Simulation summary

Within PBEsol, MgCo6Si4Ge2 in P3m1 (-2% biaxial strain in the (0001) plane) is found to have a lattice strain Δd/d0 of the (0001) planes of 0.898 %. Within PBEsol, monoclinic ordered Mg0.25Cd0.5Hg0.25Te in No. 8 (+2.4% strain applied along the [001] axis) is found to have an effective mass of electrons of 0.06 m₀. rhombohedral NiPt in No. 166 ((0001) in-plane biaxial strain of +2%, no out-of-plane cell relaxation) was studied in MEAM (force field), where its strain energy Es equals 17.12 meV/atom and its mean in-plane stress σ∥ (positive = tensile) equals 9.749 GPa. An atomically thin sheet of indium monosulfide (strained +1.5% along both in-plane axes) was studied in PBEsol, where its min. optical phonon freq. at Γ (imag. as negative) equals 45.22 cm^-1. Within MACE-MPA-0 (machine-learned potential), BaPbHf2O6 in P4/mmm is found to have a ΔHf of -3.11 eV per atom. monoclinic Ga2YBN4 in No. 6 was studied in SevenNet-l3i5 (machine-learned potential), where its ΔHf equals -0.54 eV per atom. cubic PrYAl4 in No. 216 (+2% (001) biaxial strain) was studied in MACE-MPA-0 (machine-learned potential), where its strain energy Es equals 7.596 meV/atom and its mean in-plane stress σ∥ (positive = tensile) equals 2.814 GPa. Within HSE06, tetragonal BiPb2NbO6 in No. 123 is found to have a calculated VBM–CBM gap of 0.00 eV. monoclinic GeSi2O6 in No. 5 (+1.5% (100) biaxial strain) was studied in SevenNet-0+D3(BJ) (machine-learned potential), where its cell volume per atom equals 13.3 Å^3/atom. Within rev-vdW-DF2, hexagonal MoTaTe4 in No. 187 is found to have a cell volume per atom of 26.1 Å^3/atom. Mo2Re in Fmmm (-1% biaxial strain in the (001) plane) was studied in PBEsol, where its a equals 3.070 Å, its lattice constant b equals 4.363 Å, its cell parameter along the c axis equals 13.35 Å, its volumetric mass density equals 14.05 g cm⁻³, its nearest-neighbor distance averaged over all atoms equals 2.667 Å and its minimum first-shell coordination distance d_min of Mo equals 2.667 Å. Within PET-MAD-S 1.6 (machine-learned potential), a sheet of TiS2 is found to have a min. optical phonon freq. at Γ (imag. as negative) of 131.2 cm^-1. GaAlAs2 in P3m1 was studied in GFN1-xTB (tight binding) (remark: without LO-TO splitting), where its maximum zone-center phonon frequency (no LO-TO splitting) equals 321 cm^-1. rhombohedral ordered Ba0.5Ca0.5CO3 in No. 166 was studied in PBEsol, where its directional harmonic mean hole mass ⟨1/mh*⟩⁻¹ equals 2.144 m₀, its shear modulus (VRH average) equals 20.65 GPa, its modulus of elasticity (Hill average) equals 56.05 GPa, its C11 equals 130.2 GPa and its C12 equals 50.86 GPa. orthorhombic NaCdSb in No. 62 was studied in PBEsol, where its longest Cd bond length in the first coordination shell equals 2.960 Å. Within PBE, monoclinic NbVW2 in No. 8 is found to have a DOS within ~0.4 eV of EF of 0.791 states/eV per atom, a shear modulus (VRH average) of 73.43 GPa, a modulus of elasticity (Hill average) of 199.6 GPa, a maximum phonon frequency at Γ (simulation cell) of 274.7 cm^-1, an E − E(P2/m order, 50% unlike pairs) of -1.081 meV/atom and a VRH Poisson's ratio of 0.359.